harmonic transition-state theory on rev-vdW-DF2 gives the reaction CH3CH2OH* → CH3CH2O* + H* on Rh(111) precovered with 6.0 Cl per nm² (1.01 nm² cell) (remark: this method missed its lab check on clean surfaces' barriers; any barrier to entering the layer is left out) a log10 of the reaction probability per collision from the gas (300 °C, if the layer doesn't block it) of -4.5.